Calculations on Ga2Al5Sb7 (gallium aluminum antimonide) (#160) (biaxially strained by +2% in the (0001) plane, cell otherwise fixed) with vdW-DF2 yield a calculated direct gap Eg,dir of 0.163 eV.